Task: estimate the SevenNet-0 (machine-learned potential) result for Ga$_4$AlBAs$_6$ (P3m1, #156) (+2% equibiaxial strain in (11$\bar{2}$0)).
Answer: E$_{strain}$ 6.057 meV/atom and average in-plane stress (σ$_{xx}$ + σ$_{yy}$)/2 (tensile > 0) 2.211 GPa

Q: What does r2SCAN give for Cu$_9$Ni$_2$Au (P4/mmm, #123)?
A: The V/N is 11.9 Å^3/atom.